Calculated properties

According to DFT (r2SCAN), TbCuSb<sub>2</sub> (P4/nmm) has a volume-specific absorption cross-section σ<sub>abs</sub>/V of a small sphere in H₂O (400–700 nm) of 13 μm²/μm³ and a volume-specific absorption cross-section σ<sub>abs</sub>/V of a small sphere in H₂O (700–1350 nm) of 6.0 μm²/μm³.
According to DFT (r2SCAN), La<sub>4</sub>RhPd<sub>3</sub> (Pmm2) has a Pd 4d electron count per atom (filled states) of 9.2 and a DOS-weighted average of E − E<sub>F</sub> over occupied Pd 4d states of -3.40 eV.
At the r2SCAN+rVV10 level, Ba<sub>8</sub>SbP<sub>3</sub>Br<sub>4</sub> (R-3m) shows a theoretical E<sub>g</sub>^SOC of 1.11 eV.
According to r2SCAN+rVV10, C<sub>14</sub>H<sub>6</sub>Br<sub>2</sub>O<sub>2</sub> (P-1) has a conduction-band density-of-states effective mass of 5.4 m_e, an effective density of states for electrons at T = 300 K of 3.1e+20 per cm³, an energy offset of the second conduction band from the first of 0.16 eV, a hole effective mass m<sub>p</sub>* of 5.8 m_e, a valence band DOS mass of 7.7 m_e and a N<sub>V</sub> (300 K) of 5.3e+20 per cm³.